r2SCAN gives Cr_i at the 90° Shockley partial in Si (Fd-3m, No. 227) (Burgers vector 1/6⟨112⟩, line along ⟨110⟩, glide plane (111), core structure: glide set, with the double-period reconstruction, one defect per 15.4 Å of line) a distance from Cr to its nearest atom (at the core, charge +1) of 2.55 Å, a Löwdin charge of Cr (at the core, charge +1) of 0.78 e, a Hirshfeld moment of Cr (at the core, charge +1) of 3.84 μB, a distance of its best site from the core's centre (charge +1) of 1.7 Å and an excess Voronoi volume of its best site in the clean core (charge +1) of 3.1 %.